Calculated properties

PET-OMAD-S (machine-learned potential) run on GaW2C (R3m) finished: shear modulus (Hill average) = 43.01 GPa, Young's modulus (Hill average) = 120.2 GPa, elastic constant C11 = 210.5 GPa, elastic constant C12 = 164.5 GPa, elastic constant C13 = 220.8 GPa, elastic constant C33 = 335.1 GPa
DFT-HSE06 run on Ti3NO2 (P-3m1) finished: computed band gap = 0.00 eV
HSE06+D3(BJ) run on SnSe2 (tin(IV) selenide) (P21/c) finished: computed band gap = 2.26 eV [expt.: SnSe2 (P-3m1): band gap 1.0 eV]
DFT-HSE06 run on double perovskite YBa2SbO6, +2.25% shear strain between [110] and [001] finished: mean distance to the nearest neighbour = 2.201 Å, shortest distance from Y to its first shell of neighbours = 2.219 Å, longest distance from Y to its first shell of neighbours = 2.220 Å